Calculated properties

* subsurface H_i in Ru(10-11), 1.5 H/nm², most stable site at a depth of 2.15–4.3 Å: r²SCAN+rVV10 on rescaled rev-vdW-DF2 geometries absorption energy (H taken from gaseous ½ H2, negative if exothermic) 0.27 eV